Computed values

| formula | system | method | remark | result |
|---|---|---|---|---|
| elementary step CH3OH(ad) → CH2OH(ad) + H(ad) on acac-modified Rh(111) (ligand density 1.3 nm⁻²) | 1.57 nm² cell, acac: acetylacetonate | harmonic transition-state theory on RPBE//rev-vdW-DF2 | - | log10(kf/s⁻¹) at 200 °C 4.0; log10(kf/s⁻¹) at 300 °C 5.4; log10(kf/s⁻¹) at 400 °C 6.5; log10 of the reverse reaction rate per site in s⁻¹ at unit coverages and 300 °C 6.6 |
| the reaction Ni(CH2CHCH2)(Cp)* + H* → Ni(CH2CHCH2)* + CpH* on Ni/Si-terminated NiSi(010) (axes b < a < c) | - | harmonic transition-state theory on r²SCAN+rVV10//rev-vdW-DF2 | the same calculation in rev-vdW-DF2 missed its lab check on barriers; the saddle is only one stage's, and another may be higher; DFT didn't follow the whole path | log10 of the forward rate constant in site⁻¹ s⁻¹ at 200 °C and unit coverages -1.6; log10 of the forward rate constant in site⁻¹ s⁻¹ at 300 °C and unit coverages 1.0; log10 of the forward rate constant in site⁻¹ s⁻¹ at 400 °C and unit coverages 2.8; log10 of the reverse reaction rate per site in s⁻¹ at unit coverages and 300 °C -14.0 |
| reaction Ru(CH2CHCHCH2)(PhEt)* + O* → Ru(PhEt)* + CH2CHCHCH2O* on Ru(10-15) precovered with 5.9 O per nm² | 1.69 nm² cell, PhEt: ethylbenzene | harmonic transition-state theory on RPBE//rev-vdW-DF2 | the layer rearranges into a higher form than its reference, and a lower one may exist; the search may have missed a lower arrangement of the layer; only an estimate, as no saddle converged; may be too fast, as any rise to the separated fragments isn't counted | log10 of the forward rate constant in site⁻¹ s⁻¹ at 200 °C and unit coverages 8.1; log10 of the forward rate constant in site⁻¹ s⁻¹ at 300 °C and unit coverages 8.9; log10 of the forward rate constant in site⁻¹ s⁻¹ at 400 °C and unit coverages 9.5 |
| dissociation step *OC(O)CC(O)O → *CC(O)O + *CO2 on the (111) facet of Pt | - | harmonic transition-state theory on RPBE//rev-vdW-DF2 | - | log10(kf/s⁻¹) at 200 °C 6.4; log10(kf/s⁻¹) at 300 °C 7.7; log10(kf/s⁻¹) at 400 °C 8.6; log10 of the reverse reaction rate per site in s⁻¹ at unit coverages and 300 °C -7.1 |
| elementary step CHNC* → CH* + CN* on CoSi2(110) with mixed Co/Si termination | - | harmonic transition-state theory on optB88-vdW//rev-vdW-DF2 | the same calculation in rev-vdW-DF2 missed its lab check on barriers | log10(kf/s⁻¹) at 200 °C 2.6; log10(kf/s⁻¹) at 300 °C 4.6; log10(kf/s⁻¹) at 400 °C 5.9; log10 of the reverse reaction rate per site in s⁻¹ at unit coverages and 300 °C 2.8 |
| elementary step MoOF4* → MoOF3* + F* on Zn-covered Mo(110) with 14.3 preadsorbed Zn atoms per nm² | periodic surface cell of 1.12 square nanometres | harmonic transition-state theory on RPBE//rev-vdW-DF2 | DFT didn't follow the whole path; may be too fast, as any rise to the separated fragments isn't counted | log10(kf/s⁻¹) at 200 °C 6.3; log10(kf/s⁻¹) at 300 °C 7.4; log10(kf/s⁻¹) at 400 °C 8.2; log10 of the reactive uptake coefficient per gas-surface collision at T = 300 °C -6.4 |
| Al(CH3CH(CH2)CH3)2* + TiI4* → Al(CH3CH(CH2)CH3)2I* + TiI3* on the Al-terminated Al3Ti(110) surface | - | harmonic transition-state theory on RPBE//rev-vdW-DF2 | - | log10 of the forward rate constant in site⁻¹ s⁻¹ at 200 °C and unit coverages 2.9; log10 of the forward rate constant in site⁻¹ s⁻¹ at 300 °C and unit coverages 4.5; log10 of the forward rate constant in site⁻¹ s⁻¹ at 400 °C and unit coverages 5.6; log10 of the reverse reaction rate per site in s⁻¹ at unit coverages and 300 °C 6.0 |
| bond-breaking step that turns adsorbed CH3NH2 into adsorbed CH2NH2 plus hydrogen adatom on Si/Ti-terminated Ti5Si3(0001) | - | harmonic transition-state theory on rev-vdW-DF2 | this method missed its lab check on barriers; the program warned about an electronic state | log10(kf/s⁻¹) at 200 °C 8.4; log10(kf/s⁻¹) at 300 °C 9.1; log10(kf/s⁻¹) at 400 °C 9.6; log10 of the reverse reaction rate per site in s⁻¹ at unit coverages and 300 °C -6.4; log10 of the reactive uptake coefficient per gas-surface collision at T = 300 °C 0.0 |
| reaction tmeda* → CH3N(CH3)CH2CHN(CH3)CH3* + H* on Al-terminated NiAl(100) | tmeda: tetramethylethylenediamine | harmonic transition-state theory on r²SCAN+rVV10//rev-vdW-DF2 | the same calculation in rev-vdW-DF2 missed its lab check on barriers | log10(kf/s⁻¹) at 200 °C 1.3; log10(kf/s⁻¹) at 300 °C 3.4; log10(kf/s⁻¹) at 400 °C 4.8; log10 of the reverse reaction rate per site in s⁻¹ at unit coverages and 300 °C -4.2; log10 of the reactive uptake coefficient per gas-surface collision at T = 300 °C -0.4 |
| reaction CH3NH2* → CH3* + NH2* on Al/Cu-terminated η2-CuAl(001) (axes b < c < a) | - | harmonic transition-state theory on rev-vdW-DF2 | this method missed its lab check on barriers | log10(kf/s⁻¹) at 200 °C -5.5; log10(kf/s⁻¹) at 300 °C -2.2; log10(kf/s⁻¹) at 400 °C 0.1; log10 of the reverse reaction rate per site in s⁻¹ at unit coverages and 300 °C -11.9; log10 of the reactive uptake coefficient per gas-surface collision at T = 300 °C -7.6 |
| the reaction Cu(hfac)2* → Cu(CF3C(O)CC(CF3)O)(hfac)* + H* on Al/Cu-terminated θ-CuAl2(101) | hfac: hexafluoroacetylacetonate | harmonic transition-state theory on optB88-vdW//rev-vdW-DF2 | the same calculation in rev-vdW-DF2 missed its lab check on barriers; a bond is so stretched that an adsorbate may be little more than its pieces; the surface itself rearranges; the barrier may be far too high, as the path may not begin at the reactant's lowest pose; it probably has a faster way to split | log10(kf/s⁻¹) at 200 °C -1.9; log10(kf/s⁻¹) at 300 °C 0.6; log10(kf/s⁻¹) at 400 °C 2.4 |
| reaction Co(CH2CHCH2)(CO)3* → Co(CO)3* + CH2CHCH2* on the Co/Si termination of CoSi(100) precovered by Cl at 6.4 per nm² | periodic surface cell of 1.56 square nanometres | harmonic transition-state theory on r²SCAN+rVV10//rev-vdW-DF2 | the same calculation in rev-vdW-DF2 missed its lab check on clean surfaces' barriers; the surface itself rearranges; the energy of spin polarization is rev-vdW-DF2's; the layer rearranges into a higher form than its reference, and a lower one may exist; only an estimate, as no saddle converged; the slab's lower magnetic state isn't used; may be too fast, as any rise to the separated fragments isn't counted | log10(kf/s⁻¹) at 200 °C -5.6; log10(kf/s⁻¹) at 300 °C -2.2; log10(kf/s⁻¹) at 400 °C 0.3; log10 of the probability of reaction per impinging gas molecule at 300 °C, provided the layer does not block it -16.3 |